formula; space group; system; experiment; theory; remark; me* [m_0]
MgAl2SnO6; R32; at 4 GPa; -; DFT (r2SCAN); -; 0.37
CsBaClI2; P4/mmm, No. 123; -; -; DFT-PBE; -; 0.39
KYBiTaO6; P4mm, No. 99; -; -; PBE+D3(BJ); -; 0.45
Cd6Te5Se; P31m; -; -; DFT-PBE; -; 0.05
ordered W0.75Mo0.25O3; P4, No. 75; -1% uniaxial strain along [001]; -; DFT-PBE; doubtful; 0.24
Sr2TiPbO6; P4/mmm, No. 123; -; -; DFT-PBEsol; -; 0.17
BaSnHf2O6; I-42m; -; -; DFT-PBE; doubtful; 0.44
ordered GaAs0.5P0.5; Cm, No. 8; -1% uniaxial strain along [001]; -; DFT-PBEsol; -; 0.15
wurtzite AlSb; -; +1% biaxial strain in the (11-20) plane; unstrained AlSb (F-43m): electron mass 0.3 m_e (approximate); GLLB-SC; doubtful; 0.17
Ba3ZrTi2O9; Pmm2, No. 25; +2% uniaxial strain along [001]; -; SCAN; -; 0.80
La4HfZr2O12; R-3; +2% uniaxial strain along [11-20], other dimensions held; -; DFT-PBEsol; -; 1.46
ZnTiO2Cl2; Pmm2, No. 25; -; -; PBE+D3(BJ); doubtful; 1.08